DFT results

Compound; Space group; Case; Theory; Remark; Result
BaInPd; C2/m; -; PBEsol; -; bulk modulus 35 GPa
C6NH6Br3; P2_1/m; -; LDA; doubtful: it includes the strain energy of another functional's geometry; E_f -0.23 eV atom⁻¹
AsAu4K2PSe8; P222; -; r²SCAN+D3(BJ); doubtful: it includes the strain energy of another functional's geometry; energy relative to the composition-weighted average of KAu2PSe4 and KAu2AsSe4 in their I222 forms 0.263 meV/atom
4H-AgI; P63mc; sheet, 4 layers; LDA; -; ionization potential 5.84 eV